| formula | symmetry | case | functional | surface energy [J/m2] |
|---|---|---|---|---|
| Al2InGa3Sb6 (10-10) | P31m, #157 | film thickness 19.7 Å | PBEsol | 0.52 |